Calculated properties

(101) surface of α-cristobalite SiO2 with 4.9 Q³ silanols/nm², band of the O-H stretch of OH bonded to La (one mode per cell) at the reacting site after the step La-O-H* + HfCl4 → La-O-HfCl3* + HCl (earlier: LaCp3 binds at O-H and loses Cp as CpH, then H2O replaces the grafted group's Cp with OH, releasing CpH (twice)), 1.6 nm² cell / rev-vdW-DF2 (remark: the product may have lower forms) / mean length of the bonds involved in the stretch 0.968 angstrom
β-Si3N4(0001) with 6.0 NH2/nm² and 6.0 NH/nm², band of the antisymmetric N-H stretch of hydrogen-bonded NH2 bonded to Hf and Si (one mode per cell) at the reacting site before the step N-HfCl3* + N2H4 → N-HfCl2(NHNH2)* + HCl (earlier: HfCl4 binds at N-H and loses Cl as HCl), 1.5 nm² cell / r2SCAN+rVV10 / mean length of the bonds involved in the stretch 1.019 angstrom / axial component of the bond's Cartesian interatomic force constant 38.7 eV/Å² / d_HB(H···N) 2.11 angstrom
Si(001)-2x1 with a chemisorbed Cl layer, band of the Ge-Si stretch of Si bonded to three Cl and Ge (mixed with the symmetric Si-Cl stretch of Cl bonded to Si; skeletal bend at Si bonded to three Cl and Ge; one mode per cell) at the reacting site after the step SiCl2(g) + Cl* → SiCl3* (at a surface Ge atom next to Si), 2.4 nm² cell / r2SCAN+rVV10 (remark: the product may have lower forms) / mean length of the bonds involved in the stretch 2.391 angstrom / axial component of the bond's Cartesian interatomic force constant 8.3 eV/Å² / relative weight of the specified vibration in the band 40 %